{"compound": "orthorhombic silicon diselenide", "space_group": "Ibam", "system": "scheme: MBD, parts: chains", "method": "the tool for HSE06 with many-body dispersion", "inter-chain binding energy per unit length from dispersion-uncorrected HSE06 [meV/Å]": -18}